Computed values

HSE06 hybrid DFT predicts that hexagonal Mg3In2Cl8 (P63mc) has a volume per atom of 29.7 A^3/atom.
r²SCAN+U predicts that monoclinic Mg11Mo12O48 (C2/m) has a volume per atom of 13.4 A^3/atom.
r2SCAN meta-GGA gives orthorhombic CoGa2Al (Cmmm) a volume per atom of 15.5 A^3/atom.
r2SCAN meta-GGA predicts that LiCrTe2 (P-3m1) has a volume per atom of 23.6 A^3/atom.
r2SCAN meta-GGA gives monoclinic Ba4Ti3O10 (C2/c) a volume per atom of 17.5 A^3/atom.
r2SCAN meta-GGA predicts that tetragonal Na4Pt4Al5 (I4/mmm) has a volume per atom of 22.8 A^3/atom.
HSE06 hybrid DFT predicts that tetragonal ordered Mg0.25Zn0.75O (P-4m2) has a volume per atom of 11.9 A^3/atom.
r2SCAN meta-GGA predicts that hexagonal V3Re4N5 (P-6m2) has a volume per atom of 10.0 A^3/atom.